Calculated properties

1. Nb (niobium) in Im-3m, [110] tensile deformation with full transverse and shear relaxation: r2SCAN (remark: the structure may change to another form before the highest stress; past the first instability in r2SCAN) distance between the Nb-Nb neighbours that the load stretches most (at 15% tensile strain) 3.132 Å, distance between the Nb-Nb neighbours that the load stretches most (at 17.5% tensile strain) 3.178 Å, distance between the Nb-Nb neighbours that the load stretches most (at 20% tensile strain) 3.223 Å, distance between the Nb-Nb neighbours that the load stretches most (at 22.5% tensile strain) 3.269 Å, distance between the Nb-Nb neighbours that the load stretches most (at 25% tensile strain) 3.315 Å, distance between the Nb-Nb neighbours that the load stretches most (at 27.5% tensile strain) 3.362 Å